Q: What does PBE give for trigonal SeTeZn$_{2}$ [P3m1] (-3.6% uniaxial strain along [0001])?
A: The calculated smallest valence-to-conduction band gap at the same k-point is 0.596 eV.
Measurements on unstrained ZnSe0.5Te0.5 (alloy, F-43m) find a band gap of 2.3 eV.

Task: estimate the LDA result for rhombohedral HgSSeZn [R3m] (-2.4% uniaxial strain along [0001]).
Answer: E$_{strain}$ 3.064 meV atom⁻¹ and longitudinal stress in uniaxial tension (+) or compression (−) -1.771 GPa